DFT results

According to MACE-MPA-0 (machine-learned potential), RuW3Ni2Co2Al8 (space group Fmmm) (remark: doubtful: it relaxed to a cell whose proportions differ from the given one's by over 8%; without LO-TO splitting) has a highest zone-center phonon frequency of 344 cm⁻¹.

At the PBEsol level, HZO (space group I4_1/a) (-0.5% biaxial strain in the (001) plane) (remark: without LO-TO splitting) shows a highest zone-center phonon frequency of 708 cm⁻¹.

According to r²SCAN, TiGe (space group P6_3/mmc) (remark: without LO-TO splitting) has a highest zone-center phonon frequency of 326 cm⁻¹.

At the MACE-MPA-0 (machine-learned potential) level, In4GaAs3Bi2 (space group Imm2) (remark: without LO-TO splitting) shows a highest zone-center phonon frequency of 148 cm⁻¹.

At the r2SCAN+D3(BJ) level, C10H2I2O2S2 (space group P2_1/c) (at 3 GPa) (remark: without LO-TO splitting) shows a highest zone-center phonon frequency of 3221 cm⁻¹.

At the MACE-MPA-0 (machine-learned potential) level, TiNb6In (space group Amm2) (remark: without LO-TO splitting) shows a highest zone-center phonon frequency of 230 cm⁻¹.

At the PET-OMat-S (machine-learned potential) level, Pd4Ir4Si3Ge (space group I4mm) (remark: without LO-TO splitting) shows a highest zone-center phonon frequency of 439 cm⁻¹.

According to r²SCAN, Sc2CoAl (space group P4/mmm) (remark: without LO-TO splitting) has a highest zone-center phonon frequency of 291 cm⁻¹.